Calculated properties

Within PBEsol, CdRhPtBi in F-43m is found to have a density of states within about 0.2 eV of the Fermi energy of 0.908 states/eV per atom and a mean carrier speed at the Fermi energy of 3.433 10⁵ m/s.
CuBr in P63mc was studied in MS2, where its E_f equals -0.16 eV per atom. As measured, CuBr (F-43m) has a formation enthalpy of -0.5421 eV/atom (298 K).